Calculations on the reaction Al(dmae)2* + F* → Al vacancy + AlF(dmae)2(g) (dmae = 2-dimethylaminoethoxide) at a top Al atom (originally bonded to 6 F) on alpha-AlF₃ (011̄2), 6-fold coordinated site (in-plane supercell area: 1.92 nm2) with HSE06-D3(BJ)//r2SCAN+rVV10 (remark: not checked against measurements; crowded by its periodic images) yield a desorption energy of the etch product of 5.33 eV.